Within r2SCAN+DMFT at 600 K with a fixed double counting, Fe2Pt [I4/mmm] (double counting: fixed, bands: r2scan, kelvin: 600, wavelength: 5000) is found to have a band gap in the paramagnetic state (DMFT optics) of 0.0 eV, a DMFT-calculated reflectivity R at λ = 5000 nm of 86 %, an α_DMFT(λ = 5000 nm) of 33.1 per μm, a DMFT optical spectral weight below 0.5 eV relative to band theory of 60 %, a DMFT solar absorptance of a flat surface of 30.5 % and a light transmittance τv (metal film, thickness 10 nm, DMFT) of 19 %.